Simulation summary

Compound & Symmetry & System & Method & Remark & Bader charge on Cd for defect charge state q = +1 [e] & Bader charge on Cd for defect charge state q = -1 [e] \\
\hline
cubic Sc2O3 & Ia-3 & Cd on Sc's site, on the 8a site with 6 O neighbours at a mean 2.12 Å & DFT (r2SCAN) & this charge state isn't settled & 1.44 & 1.30 \\